[r2SCAN meta-GGA] KClF6 (space group R-3), +2.25% uniaxial strain along [11-20]: E_strain = 0.590 meV atom⁻¹, axial stress under uniaxial loading (tensile positive) = 0.576 GPa
[HSE06 hybrid DFT] RbLaPbF6 (space group P3): theoretical E_gap = 6.57 eV
[HISS] NaAgAl2S4 (space group I-4), +2% biaxial strain in the (001) plane: lowest optical phonon frequency at Γ (imaginary shown as negative) = 63.89 1/cm
[r2SCAN meta-GGA] RbNaPtH2 (space group R3m): lowest optical phonon frequency at Γ (imaginary shown as negative) = 40.59 1/cm, average electronic part of the relative permittivity = 3.567, polarization-averaged long-wavelength refractive index = 1.889, signed birefringence (nε − nω) = -0.260